{"compound": "Fe3PtPdNi", "space_group": "Amm2", "system": "-1.6% uniaxial strain along [100]", "method": "DFT (PBE)", "maximum first-shell Fe–neighbour separation r_max [Å]": 2.827, "average Poisson strain [%]": 0.413}
{"compound": "MnFe3B4", "space_group": "Pm", "system": "+2% biaxial strain in the (001) plane", "method": "DFT (PBEsol)", "maximum first-shell Fe–neighbour separation r_max [Å]": 2.207, "lattice strain perpendicular to the (001) planes [%]": -2.248}
{"compound": "MnFeNiO4", "space_group": "Imma", "system": "at 5 GPa", "method": "DFT (PBEsol)", "maximum first-shell Fe–neighbour separation r_max [Å]": 1.881, "volume change [%]": -2.434}
{"compound": "Fe3CoPt3Ni5", "space_group": "Pmm2", "system": "+2% biaxial strain in the (001) plane", "method": "DFT (PBEsol)", "maximum first-shell Fe–neighbour separation r_max [Å]": 2.605, "lattice strain perpendicular to the (001) planes [%]": -2.204}
{"compound": "FeNiSSe", "space_group": "Pmm2", "system": "+1% biaxial strain in the (001) plane", "method": "rev-vdW-DF2", "maximum first-shell Fe–neighbour separation r_max [Å]": 2.629, "lattice strain perpendicular to the (001) planes [%]": -0.994}
{"compound": "Fe2CoNi5", "space_group": "Pmmm", "system": "-2.4% biaxial strain in the (100) plane", "method": "DFT (PBEsol)", "maximum first-shell Fe–neighbour separation r_max [Å]": 2.476, "lattice strain perpendicular to the (100) planes [%]": 2.702}
{"compound": "FeB", "space_group": "Pnma", "system": "-3% uniaxial strain along [100]", "method": "DFT (PBEsol)", "maximum first-shell Fe–neighbour separation r_max [Å]": 2.121, "average Poisson strain [%]": 1.142}
{"compound": "FeTaO2Se2", "space_group": "P2/m", "system": "-0.75% uniaxial strain along [001]", "method": "DFT (PBEsol)", "maximum first-shell Fe–neighbour separation r_max [Å]": 2.131, "average Poisson strain [%]": 0.271}
{"compound": "Fe3PtNi2", "space_group": "C2/m", "system": "+3% biaxial strain in the (001) plane", "method": "DFT (PBE)", "maximum first-shell Fe–neighbour separation r_max [Å]": 2.681, "lattice strain perpendicular to the (001) planes [%]": -3.064}
{"compound": "CoFe", "space_group": "Amm2", "system": "-0.5% uniaxial strain along [001]", "method": "DFT (PBE)", "maximum first-shell Fe–neighbour separation r_max [Å]": 2.477, "average Poisson strain [%]": 0.144}
{"compound": "FeNiB", "space_group": "Ima2", "system": "+2.4% biaxial strain in the (001) plane", "method": "DFT (PBEsol)", "maximum first-shell Fe–neighbour separation r_max [Å]": 2.776, "lattice strain perpendicular to the (001) planes [%]": -2.146}
{"compound": "MnFe2", "space_group": "Fmmm", "system": "-0.8% biaxial strain in the (010) plane", "method": "DFT (PBE)", "maximum first-shell Fe–neighbour separation r_max [Å]": 2.442, "lattice strain perpendicular to the (010) planes [%]": 0.656}